With r2SCAN+rVV10 with HSE06 band edges, we obtain for the BaO(100) [Fm-3m]/Si(110) [Fd-3m] heterojunction, lattice match 3 a valence offset (film less substrate) of -1.71 eV and a conduction offset (film less substrate) of 0.406 eV. With DFT-r2SCAN, we obtain for MgV<sub>3</sub>Si<sub>2</sub>O<sub>8</sub> (R-3m) a shear modulus of 112 GPa and a Young's modulus of 283 GPa.